Q: What does HSEsol give for a 2D sheet of GeSe?
A: The IP is 4.83 eV.

Task: estimate the r2SCAN result for the (100) surface of NaAlSi (space group P4/nmm) (12.3 Å film).
Answer: IP 3.44 eV